Crystal & System & Method & Largest principal self-force constant with all other atoms frozen [eV/Å²] & Intermediate principal value of the onsite force-constant tensor Φ$_{ii}$ (all other atoms clamped) [eV/Å²] & on-site IFC (softest axis, other atoms fixed) [eV/Å²] \\
\hline
cubic Y$_2$O$_3$ & ($\mathrm{Si_{Y}}$ + $\mathrm{Ca_{Y}}$) complex, charge 0, C1 symmetry, atom: the defect's Si, with 4 O as neighbours & r2SCAN & 38.6 & 33.4 & 31.6 \\